Simulation summary

ωB97M-V//r²SCAN+rVV10 gives the ligand transfer F* + GeCl4 → Cl* + GeFCl3, which hands Cl to a top Mg atom (originally bonded to 5 F) on MgF2(110) (1.58 nm² cell) (remark: r2SCAN+rVV10 missed its lab check on barriers; the products lie above the transition state; the saddle covers only part of the step) an energy barrier from the adsorbed state of 0.51 eV and a ΔE_TS (relative to the separated reactants) of -0.24 eV.
r²SCAN gives an arsenic atom occupying a silicon lattice site neighboring a magnesium atom occupying a silicon lattice site in 4H-SiC (P63mc) (4H polytype, charge -1, on the Si site with 4 C at 1.88 to 1.89 Å, atom: C with 2 Si at 1.83 to 1.84 Å, 1 As at 1.85 Å and 1 Mg at 2.09 Å, 1.8 Å from the defect) a ground-state q_Bader(C) of -2.22 e and a Δq_Bader(C) relative to the pristine bulk of 0.51 e.
PBEsol on HSE06 geometries gives Ag on Zn's site next to interstitial Li in wurtzite ZnO (P63mc) (charge +1, spin 1/2, about Cs symmetry, nucleus: O with 4 Zn at 1.94 to 1.98 Å, 4.55 Å from the atom with the most spin) a ¹⁷O isotropic hyperfine coupling constant of -1.31 MHz, a ¹⁷O anisotropic hfi parameter (A∥ − a)/2 of -2.91 MHz, a C_Q(¹⁷O) of 0.26 MHz and a Voronoi spin population of the atom of 0.017 electrons.
PBEsol on HSE06 geometries predicts that a gallium atom occupying a tin lattice site neighboring a gallium atom occupying a tin lattice site in rutile SnO2 (P42/mnm) (charge -1, spin 1/2, about Cs symmetry, nucleus: O with 2 Ga at 2.17 Å and 1 Sn at 2.18 Å, with the most spin) has a ¹⁷O isotropic hyperfine coupling constant of -21.5 MHz, a ¹⁷O anisotropic hfi parameter (A∥ − a)/2 of -83.6 MHz, a C_Q(¹⁷O) of -5.70 MHz and a Voronoi spin population of the atom of 0.587 electrons.